Calculated properties

With r2SCAN with half a core hole, we obtain for an O atom (neighbours Ga at 1.88 Å (which has 4 O), Zn at 1.97 Å (4 O), In at 2.06 Å (4 O); 2.78 Å from the defect) at an O vacancy (charge +2; the missing O was bonded to 3 In and 1 Ga; nearest metals Ga at 2.1 Å, In at 2.3 Å, In at 2.4 Å, In at 2.5 Å and Zn at 3.1 Å) in amorphous InGaZnO4 (a-InGaZnO4) (1 eV broadening, energy scale calibrated to ZnO's measured peak) (remark: such values missed their lab check; a learned potential made the glass; includes a lasting rearrangement of the glass) an O K-edge XANES onset energy at σ = 0.25 Mb of 531.53 eV, an intensity-weighted mean energy of the O K-edge absorption (528–548 eV) of 538.80 eV, an O K-edge XANES peak energy (peak 1 of 3) of 535.5 eV, an absorption peak position E_peak at the O K edge (peak 2 of 3) of 537.6 eV and an O K-edge absorption peak energy (3rd of 3 peaks) of 547.4 eV. With r2SCAN, we obtain for O_i defect in amorphous In-Ga-Zn oxide, cation ratio In:Ga:Zn = 1:3:6 (at a site where it rests at charge 0 as a peroxide ion, with O bonded to Ga at 2.25 Å, In at 2.27 Å, and O bonded to Ga at 1.92 Å, Zn at 2.03 Å, Zn at 2.27 Å) (remark: a learned potential made the glass; not checked against measurements, and a related check on crystals missed; a single hole may be bound too weakly; one site in one model) an effective correlation energy U of -0.02 eV. With ωB97M-V//ωB97X-D3(BJ), we obtain for gaseous Hf(SiH3)(OMe)3 (name: trimethoxo(silyl)hafnium) a Si 3p character of the orbital vacated on vertical ionization of 58 %, a Hf 5d character of the orbital vacated on vertical ionization of 14 %, a H 1s character of the orbital vacated on vertical ionization of 10 %, a Hf 6s character of the orbital vacated on vertical ionization of 8 %, a fraction of the vertically ionized orbital outside the occupied free-atom shells of 6 % and a root-mean-square (RMS) radius of the orbital from which the electron is removed in vertical ionization of 1.6 Å. Calculations on SiMe3(NMe2) adsorbed on amorphous Al2O3 with 7.2 OH per nm² (coverage 0.90 per nm², intact) with r2SCAN+rVV10 (remark: one small patch, and a learned potential made the glass; the surface is metastable, as it has a lower form) yield an adsorption-induced deformation energy of the surface of 0.97 eV, an adsorbate distortion energy of 0.37 eV, an interaction energy between the distorted adsorbate and distorted surface of -2.51 eV and an Ec^nl contribution to E_ads of -0.52 eV. With RPBE//r2SCAN+rVV10, we obtain for the removal of one surface atom as H2O(g) on rearranged F-bearing amorphous HfO2 surface at an adsorbed HF coverage of 3.3 nm⁻² (1.20 nm² cell) (remark: not checked against measurements; a rebuilt layer, which a real surface needn't reach; an upper bound; one patch of a glass that a learned potential made) a ΔE_removal at the most favorable site found, with any ligands drawn from the surface of 0.84 eV. With rev-vdW-DF2 with HSE06 band edges, we obtain for the Hf_Zn defect in inverse spinel zinc orthostannate (No. 91) (on the 4a site with 6 O neighbours at a mean 2.13 Å, with the pure elements as reservoirs) (remark: not checked against measurements) a formation energy with the Fermi level at midgap of -6.16 eV and a favoured charge state with the Fermi energy at the middle of the band gap of 2 e. With PBE0-D3(BJ)//ωB97X-D3(BJ), we obtain for the gas-phase dissociative ionization e⁻ + MnMe2 → MnMe⁺ + CH3 + 2 e⁻ (remark: not checked against measurements) a 0 K thermochemical threshold energy of 9.25 eV. Calculations on CH2CCCCH* dissociation to CHCCCCH* + H* at the (110) surface of molybdenum with RPBE//rev-vdW-DF2 yield an energy barrier for the surface reaction from the adsorbed initial state of 0.69 eV. Calculations on the gas-phase dissociative ionization e⁻ + LiCp → Li⁺ + Cp + 2 e⁻ with PBE0-D3(BJ)//ωB97X-D3(BJ) (remark: not checked against measurements) yield a 0 K thermochemical threshold energy of 9.09 eV. Calculations on the reaction Hf(NMe2)4 → C8H23HfN4* + H* (by C-H scission; Hf(NMe2)4 = tetrakis(dimethylamido)hafnium) at a full inhibitor layer of 1,2,4-triazole (bound by triazole → C2H2N3* + ½ H2; 5.4 per nm²), less one molecule per cell, on clean Cu(111) (1.48 nm² cell, gas at 10 Pa) with transition-state theory on r2SCAN+rVV10 (remark: not checked against measurements; the inhibitors move aside, over an unknown barrier; with estimated vibrations) yield an Arrhenius parameter Ea for the rate constant from the adsorbed state at 250 °C of 0.52 eV, a log10 of the pre-exponential factor for the reaction from the adsorbed state in s⁻¹ at 250 °C of 13.1, a decadic logarithm of the rate coefficient in s⁻¹ for reaction out of the adsorbed state at 250 °C of 8.1, a decadic logarithm of the reverse reaction rate constant, k in s⁻¹, at 250 °C of 3.3 and a log10 of the probability of reaction per gas-surface collision at 250 °C of -0.3. With rev-vdW-DF2, we obtain for the band of the Ge-C stretch of CH3 bonded to Ge (mixed with the motion of the slab's own bonds; one mode per cell) at the reacting site after the step SiH3CH3(g) → SiH3* + CH3* (at the two atoms of one dimer (bare Ge and bare Ge)) on Si(001)-2×1 with all other surface sites capped by H (2.4 nm² cell) (remark: not checked against measurements; the product may have lower forms) an infrared intensity per cell for polarization perpendicular to the surface of 2.0 km/mol. With r2SCAN+rVV10, we obtain for polar orthorhombic (Pca21) ZrO2 with Ga on 6.25% of the cation sites, Sc on 6.25% of the cation sites and compensating vacancies on 3.12% of the O sites (stress-free, one quasi-random Zr28Ga2Sc2O62 cell, single domain, axis 1 the long one and 3 along the polarization as counted from fluorite) (remark: the polar phase is strongly distorted) an elastic constant C33 without internal-strain relaxation of 423 GPa. With r2SCAN+rVV10, we obtain for a free-standing (100) film of 8 cation layers cut from tetragonal (P42/nmc) Hf0.5Zr0.5O2 (indexed on a 3.6 × 3.6 × 5.2 Å cell, Hf and Zr in alternate planes, with 3 × (O replaced by NH) on each face per 37 Å² cell) (remark: not checked against measurements; it may have no barrier to the lower form; only metastable) a mean bond distance from surface NH to its 3 neighbouring cations of 2.25 Å, a mean Bader charge qB of surface NH species shared by 3 metal centres of -1.22 e, a mean bond distance from surface NH2 to its 2 neighbouring cations of 2.36 Å, a mean Bader charge qB of surface NH2 species shared by 2 metal centres of -0.66 e, a mean bond distance from surface O to its 3 nearest-neighbor cations of 2.14 Å and a mean Bader charge qB of μ_3-O at the surface of -1.34 e. Calculations on the reaction (Cp)* → cyclo[CCHCHCHCH]* + H* on Ni-terminated δ-Ni2Si(100) (axes b < a < c) with harmonic transition-state theory on r2SCAN+rVV10//rev-vdW-DF2 (remark: the same calculation in rev-vdW-DF2 missed its lab check on barriers) yield a log₁₀ of the forward rate constant kf (s⁻¹) at 200 °C of 4.2, a log₁₀ of the forward rate constant kf (s⁻¹) at 300 °C of 5.7, a log₁₀ of the forward rate constant kf (s⁻¹) at 400 °C of 6.7 and a base-10 logarithm of the per-site reverse rate constant in s⁻¹ at 300 °C and unit coverages of 9.9. Calculations on the rock-salt phase of Al0.75Sc0.25N containing 18.8 at.% Mg (cation basis) with a compensating N-site vacancy fraction of 6.25% (stress-free, one quasi-random Al27Sc12Mg9N45 cell) with r2SCAN (remark: not checked against measurements) yield a cell parameter a of 4.242 Å. With PBEsol, we obtain for wz-Al0.67Sc0.33N with a cation-site La concentration of 8.33% ((0001) film at +3% biaxial strain, one quasi-random Al28Sc16La4N48 cell) (remark: the same calculation in r2SCAN+rVV10 missed its lab check) an ion-clamped dielectric constant perpendicular to c of 6.02 and an electronic contribution-only relative permittivity ε∞,33, 3 ∥ c of 6.31. With r2SCAN+SOC, we obtain for phi-AgIn2 (remark: not checked against measurements) a squared Drude plasma frequency (ħω_p)² along a of 66.7 eV² and a squared Drude plasma frequency (ħω_p)² along c of 63.2 eV². Calculations on monolayer WSe2 with an adsorbed Al_6 cluster (unreacted with the surface) with PBEsol (remark: the same calculation in r2SCAN+rVV10 missed its lab check; the flat form isn't level) yield an energy of the heaped or upright form less the flat-lying form of -1.01 eV. With HISS, we obtain for the H-decorated dangling bond on an As atom bonded to two Ga and one In near the interface between Al2O3 and the In0.5Ga0.5As(110) substrate (1.0 Å into the In0.5Ga0.5As from interface 2, the lower (110) face of In0.5Ga0.5As against Al2O3) (remark: one site in one model; a lower structure may be missing; not checked against measurements) a defect passivation energy with a reservoir of H2 molecules and a mid-gap Fermi level in In0.5Ga0.5As (negative for an exothermic reaction) of 0.13 eV. With ωB97X-D3(BJ), we obtain for gaseous MnH2⁺ (quintet, rearranged, cation of: manganese dihydride) a shortest d(Mn–H) of 1.757 Å and a H–Mn–H angle of 27 °. With ωB97M-V/C-PCM//B3LYP-D4 with no outer waters, we obtain for [CeF3(H2O)5]⁺ + F⁻ ⇌ [CeF4(H2O)4] + H2O in water (remark: the same calculation in ωB97M-V/SMD missed its lab check) a log10 of the complex formation constant at 25 °C of 22.8. With r2SCAN+rVV10, we obtain for the reaction SiH2(g) + H* → SiH3* (insertion in a surface bond) at a surface Si atom on H-covered 4H-SiC(11-20) (1.07 nm² cell) a length of the newly formed Si-Si bond in the product of 2.36 Å and a new Si-H bond length in the product of 1.49 Å. With LDA, we obtain for a parallel bilayer of PtS2 on H-MoTe2 sliding from AbA BcA to AbA CaB stacking (sites lettered from the bottom, anions in capitals, strained to a common lattice) (remark: not checked against measurements) a peak interlayer shear stress (out of AbA BcA stacking) of 1121 MPa. With LAK on r2SCAN geometries, we obtain for a Zn atom (bonded to 4 O and 1 H; to 4 O without the defect; 1.86 Å from the defect) at interstitial H (charge -1; as H on metal; nearest metals Zn at 1.6 Å, Zn at 1.9 Å, Ga at 2.2 Å, Ga at 3.0 Å and Ga at 3.1 Å) in amorphous Ga-Zn oxide (Ga:Zn = 1:1) (remark: such values missed their lab check; a learned potential made the glass; usually not the lowest form at this charge) a QCC C_Q for Zn-67 of 16.0 MHz.